crystal & symmetry & case & theory & remark & result \\
\hline
Ag diffusion along the coincidence interface of Cu(111) with C-terminated 3C-SiC(-1-1-1) & - & matched at 13:9 surface cells, rotated by 13.9°, SiC strained by -1.4% and -1.4% & r2SCAN & this method missed its lab check; an idealized interface & energy of substitutional Ag relative to the lowest-energy Ag configuration there 0.00 eV; ΔE(Ag_Cu–V_Cu) vs. the lowest-energy Ag configuration there 0.42 eV \\
pristine molybdenum (110) substrate & - & Hf atom (in C14H20HfO; bonded to O, H and 7 C, and to Mo of the surface) of reacted Hf(MeCp)2Me(OMe) (rearranged), adsorption density 0.65 nm⁻² & r2SCAN on r2SCAN+rVV10 geometries & other products may be lower & ground-state q_Bader(Hf) 2.07 e; final-state partial charge on Hf from Bader analysis, including the charge of the core hole 1.75 e; increase in the adsorbate's Bader electron population with the core hole (an overestimate of the charge transfer) 1.07 \\
hexagonal vanadium(III) nitride (VN) & P-6m2 & Ir diffusion by exchange with a vacancy, N-site substitutional–vacancy pair, vacancy also on the N site & r2SCAN & not checked against measurements; an upper bound; activation energies built on it missed their lab check & 3D migration barrier 3.90 eV; peak energy of the highest impurity–vacancy exchange step, measured from the most strongly bound impurity–vacancy pair 1.03 eV \\
product complex for the gas-phase protonolysis reaction InF3 + PH3 → In(PH2)F2 + HF & - & in the singlet electronic state & PBE0-D3(BJ)//ωB97X-D3(BJ) & not checked against measurements & enthalpy relative to the separated reactants at 298 K -100.7 kJ/mol \\
amorphous Ga-Zn oxide (Ga:Zn = 1:2) & - & O atom (bonded to 1 Ga and 3 Zn; to 1 Ga and 2 Zn without the defect; 2.70 Å from the defect) at interstitial H (charge -1; as a hydroxyl; nearest metals Zn at 2.2 Å, Zn at 2.4 Å, Zn at 2.4 Å, Zn at 2.5 Å and Zn at 2.6 Å) & r2SCAN & not checked against measurements; a learned potential made the glass; metals trap two of the electrons, and in HSE06 such forms are almost never as stable as charge +1; includes a lasting rearrangement of the glass; without the cell's charged background, about 0.2 eV higher per unit of positive charge; with the core hole its sign may differ & O 1s XPS binding energy shift (initial-state approximation) referenced to the mean of all O sites in the defect-free film 0.09 eV; initial-state contribution to the O 1s binding energy shift, referenced to the same atom with no defect present -0.11 eV \\
one Cl atom on free-standing 1H-MoS2 monolayer containing one O_S substitution in the upper S sublayer & - & landing site when arriving from above & rev-vdW-DF2 on r2SCAN+rVV10 geometries & - & net spin moment 1 μ_B \\
alpha-aluminium oxide & R-3c & point defect Mo_i, charge +2, spin 1, about S6 symmetry, nucleus: O with 4 Al at 1.89 to 2.13 Å and 1 Mo at 2.07 Å, 2.07 Å from the atom with the most spin, mean of 6 alike & DD-PBE0 on HSE06 geometries & - & ¹⁷O Fermi contact term 0.06 MHz; anisotropic ¹⁷O hyperfine coupling constant b (A∥ = a + 2b) -2.33 MHz; ¹⁷O quadrupolar coupling constant CQ 1.44 MHz; net unpaired spin inside the atomic Voronoi polyhedron 0.065 electrons \\
4H-carborundum & - & point defect Pt_i, 4H, neutral charge state & HSE06 & from a small supercell, whose images affect the defect strongly & d(Pt–C) to the closest C atom 1.98 Å; Pt–C stretching force constant for the nearest C atom 22.4 eV/Å²; Pt–C distance to the 2nd nearest C atom 1.99 Å; radial Pt–C force constant kr (2nd closest neighbouring C atom) 20.6 eV/Å²; d(Pt–Si) to the closest Si atom 2.11 Å; Pt–Si stretching force constant for the nearest Si atom 24.2 eV/Å² \\
quartz (silicon(IV) oxide) & P3_221 & Mg_Si-Al_Si complex, most stable configuration of each charge state & r2SCAN & depends on the cell's size; not checked against measurements & minimum eigenvalue of the elastic dipole tensor P(q = -1), electron chemical potential at the VBM (positive for a defect that expands the host) -11.2 eV; second-largest principal value of the elastic dipole tensor Pij at q = -1 with the Fermi level at the valence band edge (positive sign for expansion) 11.2 eV; P1 in the -1 charge state for EF = Ev (elastic dipole principal values ordered P1 ≥ P2 ≥ P3, positive for dilatation of the crystal) 16.3 eV \\
hexagonal tungsten monocarbide (WC) & P-6m2 & Os solute, Δμi ≤ 0 and vacancy E_f ≥ 0 as the only bounds on the rich limits, no limits from other compounds & RPBE on r2SCAN geometries & the same calculation in r2SCAN missed its lab check; this route is in doubt & equilibrium activation energy Q for diffusion via C vacancies in the W-rich limit, measured from its lowest-energy site 11.12 eV; equilibrium activation energy Q for diffusion via C vacancies in the C-rich limit, measured from its lowest-energy site 12.34 eV \\
H loss from cyclo[C(CH2CH3)(SiH3)CHCHCHCH]* to the surface, giving cyclo[C(CH2CH3)(SiH2)CHCHCHCH]* + H*, on Co/Si-terminated CoSi2(110) & - & - & RPBE//rev-vdW-DF2 & not checked against measurements & reaction energy relative to isolated adsorbed species, without coadsorbate interactions -0.46 eV \\
palladium at the coincidence-lattice interface of rhodium (111) with the aluminum-terminated (0001) face of α-phase Al2O3 & - & solute on the most open Rh site, one per 0.75 nm², 3:1 cell match, 30° rotation, Al2O3 strain -2.2% and -2.2% & r2SCAN & not checked against measurements; an idealized interface, with no sites tried inside the Al2O3; the cell's two interfaces act on each other across the thin layer; the host has moments that may be an artifact & segregation energy relative to a substitutional site in bulk Rh (negative = favorable segregation) 0.03 eV \\